Simulation summary

crystal  space group  case  theory  remark  result
decomposition of Si<sub>3</sub>H<sub>8</sub>* to SiH<sub>3</sub>SiHSiH<sub>3</sub>* + H* over silicon-terminated Mo<sub>3</sub>Si(110) with preadsorbed bromine (7.4 atoms/nm²)  -  1.35 nm² cell  rev-vdW-DF2  the saddle has no imaginary mode on a rigid slab  stretched Si-H bond length in the TS geometry (bond breaking) 2.48 Å; net charge on the adsorbate at the saddle point (Bader partitioning) -0.37 e; ΔE<sub>ZPE</sub>‡ for the forward reaction -0.02 eV
Si at the bcc W Σ13 (510)[001] symmetric tilt boundary  -  substituting on the most open W site, one solute atom per 0.77 nm²  r2SCAN  this method missed its lab check  impurity segregation energy with respect to the substitutional position in bulk W (negative = attractive) 0.38 eV
titanium monocarbide (TiC)  No. 225  vacancy-mediated migration of iron, on Ti's site, paired with a vacancy of Ti, rich limits set by the pure elements or spontaneous vacancies, ignoring other compounds  optB86b-vdW on r²SCAN geometries  the same calculation in r2SCAN missed its lab check; an upper bound; a lower path may be missing; diffusion in real samples may be far faster  Ti-rich activation energy for diffusion via equilibrium vacancies 10.58 eV; C-rich activation energy for diffusion via equilibrium vacancies 9.72 eV
(110)-oriented molybdenum with 4.8 × 10¹⁴ sulfur atoms/cm² added to its bare surface  -  recoil ejection of MoS from the surface, kick along the outward normal to the group MoS as a whole with ligands that it shared with its neighbours, which has 10 Mo-Mo, 1 Mo-S and 2 S-Mo bonds to the surface and whose Mo lies 1.74 Å below the highest atom, 0.84 nm² cell at 0 K  r²SCAN molecular dynamics  this method missed its lab check on differences between elements' cohesive energies; it probably has to squeeze past another atom; the threshold for a recoil of one of its atoms alone could be quite different  recoil energy threshold 10.9 eV; E<sub>th</sub>(recoil)/E<sub>removal</sub>(frozen atoms) 1.07
Rh(CH2CHCH2)(CO)2 adsorbed on Rh(100)  -  -  RPBE//rev-vdW-DF2  the same calculation in rev-vdW-DF2 missed its lab check  E<sub>ads</sub> (negative if bound) -1.72 eV; ΔE<sub>f</sub> [Rh(s), CH<sub>4</sub>(g), H<sub>2</sub>O(g), H<sub>2</sub>(g) reference] 6.00 eV
SiO<sub>2</sub> on polar 4H-SiC surfaces  -  C atom (bonded to 3 Si at 1.78 Å; 2.0 Å from the defect's centre; 3.2 Å into the 4H-SiC from the interface at the C face (000-1) of 4H-SiC) at a Si vacancy (charge -3; spin moment 1 μB; 3.8 Å into the 4H-SiC from the interface at the C face (000-1) of 4H-SiC) in a stack  HSE06  one small model of the interface  IAO-derived net atomic charge q(C) in the ground state -1.18 e
rutile germanium oxide  -  antimony-on-germanium substitution, charge +1  HSE06 (partly with r²SCAN force constants) + T-matrix  not checked against measurements; the defect's scattering is probably a little low; a charged defect's resonance can depend on the cell's size  lowest frequency of resonant phonon scattering, identified from phase shifts, sharp or broad 4.9 THz
pyridine adsorbed on bare anatase TiO2(001)  -  coverage 0.78 per nm², intact  RPBE-D3//r²SCAN+rVV10  the real surface's reconstruction is left out; the surface is metastable, as it has a lower form; a bond of the surface opens  adsorption energy E<sub>ads</sub> (negative = exothermic) -1.41 eV
diamond(100)(2×1) + 15.8 Cl/nm², adsorbed on the bare symmetric-dimer surface  -  1.01 nm² cell  RPBE//r²SCAN+rVV10  a rebuilt layer, which a real surface needn't reach; r2SCAN+rVV10 missed its lab check on level shifts; r2SCAN+rVV10's magnetism here may be an artefact  shift of the vacuum level from the unmodified surface, relative to the potential deep in the slab 0.09 eV
an O vacancy with added NH near the interface of amorphous HfO2 on amorphous In2O3  -  2.4 Å into the amorphous In2O3 from interface 1  TASK  one site in one model; a metastable level in HSE06; the glass itself may hold the carrier; the passivant doesn't stay bonded at the defect; includes a wider rearrangement of the stack; the same calculation in HSE06 missed its lab check  Fermi level above the amorphous In<sub>2</sub>O<sub>3</sub> VBM at which charge states +4 and +3 have equal formation energy 0.67 eV
gas-phase oxidative addition Rh(C2H4)Cp + HBr → RhH(C2H4)CpBr  -  -  ωB97M-V//ωB97X-D3(BJ)  this method missed its lab check on transition metals' reaction enthalpies  molar reaction enthalpy Δ<sub>r</sub>H at T = 298 K -153.6 kJ/mol; Gibbs free energy of reaction at 100 °C and 1 bar -98.6 kJ/mol; Gibbs free energy of reaction at 200 °C and 1 bar -83.6 kJ/mol; Gibbs free energy of reaction at 300 °C and 1 bar -68.5 kJ/mol; Gibbs free energy of reaction at 400 °C and 1 bar -53.5 kJ/mol
a-GaZnO (Ga:Zn = 1:2)  -  Zn atom (bonded to 4 O; 3.94 Å from the defect) at an O vacancy holding one H (charge -1; as H on metal; the missing O was bonded to 4 Zn; nearest metals Zn at 1.8 Å, Zn at 1.8 Å, Zn at 2.0 Å, Zn at 2.2 Å and Ga at 3.1 Å)  HSE06 on r²SCAN geometries  such values missed their lab check; a learned potential made the glass; it may ionize in a larger cell; metals trap two of the electrons, and in HSE06 such forms are almost never as stable as charge +1  nuclear quadrupole coupling constant C_Q of ⁶⁷Zn -19.0 MHz
bare Cu2O(111)  -  C atom (bonded to 3 C and Ru; one of 2 alike) of intact adsorbed Ru(EtCp)2, coverage 0.81 per nm²  r²SCAN ΔSCF on r²SCAN+rVV10 geometries  not checked against measurements; another termination may be more stable; the surface is metastable, as it has a lower form  initial-state part of the C 1s shift (relative to C bonded to 3 C and Ru in gaseous Ru(EtCp)2) 1.39 eV
A-lanthanum(III) oxide  -  cobalt-on-lanthanum substitution, net spin 6 μB at charge +2 and 5 μB at charge +1  HISS  the same atoms are lower as another defect; the spin is unsure; a lower electronic state was found; the host also self-traps holes; such barriers missed their lab check, and real ones can be far lower  classical hole-capture energy barrier from the crossing of the configuration-coordinate curves, initial charge +1 0.00 eV; activation barrier for capture of a hole at charge +1, Marcus model 0.00 eV
missing O atom near the interface of a SiO<sub>2</sub> film on GaN(1-100)  -  0.7 Å into the amorphous SiO2 from interface 1, at a site bonded to 1 Ga + 1 Si  TASK  one site in one model; one charge is only metastable; the same calculation in HSE06 missed its lab check  +2/+1 CTL relative to the GaN VBM -0.08 eV
α-cristobalite SiO2(101) with 4.9 single silanols per nm²  -  band of the O-H stretch of weakly hydrogen-bonded OH bonded to Hf and Si (one mode per cell) at the reacting site after the step Hf-O-H* + AlMe3 → Hf-O-AlMe2* + CH4 (earlier: HfCl4 binds at O-H and loses Cl as HCl, then H2O replaces the grafted group's Cl with OH, releasing HCl (three times)), 1.6 nm² cell  r²SCAN+rVV10  such values missed their lab check in r2SCAN+rVV10; the product may have lower forms; rough for a hydrogen-bonded group  0→1 transition wavenumber (Morse oscillator estimate) 3439 cm⁻¹